compound, symmetry, system, functional, remark, result
Pd3Cu, Cmmm, -, PET-OMat-S (machine-learned potential), -, volume 14.5 Å³/atom
NiAuSn8, C222, +4.5% uniaxial strain along [001], PBEsol, -, density of states within about 0.2 eV of the Fermi level 0.431 states/eV per atom
tetragonal lanthanum oxyfluoride, -, "-3.6% uniaxial strain along [110], other dimensions held", HSE06@PBE, -, computed smallest direct gap 7.071 eV
Ge2InGaTe5, P3m1, +2.25% biaxial strain in the (0001) plane, r2SCAN+rVV10, doubtful, density of states within about 0.2 eV of the Fermi level 0.264 states/eV per atom
NaBaZrBiO6, P4/nmm, -1% uniaxial strain along [110], r2SCAN, -, volume 14.4 Å³/atom
Al2PSb, P3m1, -, PBEsol, -, computed smallest direct gap 0.152 eV
K5LiS6, Amm2, -, PBE, -, lattice constant a 5.819 Å; lattice constant b 14.92 Å; lattice constant c 8.315 Å; density 1.816 g/cm³; mean distance to the nearest neighbour 2.598 Å
vanadium disulfide, -, 2D sheet, WC, -, density of states within about 0.2 eV of the Fermi level 0.520 states/eV per atom; spin polarisation near the Fermi level -11.38 %; largest spin moment on one atom 0.697 μB
Mo2Pt3Pd, Pmm2, +1% biaxial strain in the (001) plane, PET-MAD-S 1.6 (machine-learned potential), -, volume 15.3 Å³/atom
Te2As2S, C2/m, +1.2% biaxial strain in the (100) plane, PBE+D3(BJ), -, longest distance from Te to its first shell of neighbours 3.041 Å; strain normal to the (100) plane -0.703 %
Na3LiCl4, P-43m, -, LDA, -, volume 25.0 Å³/atom
TiVO4, Cmmm, -, optB88-vdW, -, density of states within about 0.2 eV of the Fermi level 0.466 states/eV per atom; spin polarisation near the Fermi level 99.04 %; largest spin moment on one atom 0.914 μB
AuFeSe2, R3m, -, PBE, -, lattice constant a 4.102 Å; lattice constant c 19.77 Å; density 7.102 g/cm³; mean distance to the nearest neighbour 2.424 Å
In3GaTe2Se2, -, "2D sheet, -2% uniaxial strain in its plane, at right angles to a shortest lattice vector", PBEsol, -, lattice constant a 4.094 Å; lattice constant b 6.891 Å; mean distance to the nearest neighbour 2.625 Å; height between the outermost atoms 5.702 Å; shortest distance from Te to its first shell of neighbours 2.653 Å; longest distance from Te to its first shell of neighbours 2.810 Å
AgBiCl4, -, "2D sheet, +4% uniaxial strain along a shortest lattice vector, other dimensions held", PBEsol, -, mean distance to the nearest neighbour 2.709 Å; height between the outermost atoms 3.089 Å; shortest distance from Bi to its first shell of neighbours 2.680 Å; longest distance from Bi to its first shell of neighbours 2.761 Å
BiSbTe3, -, "2D sheet, +0.8% biaxial strain in its plane", PBEsol+D3, -, electron affinity 4.43 eV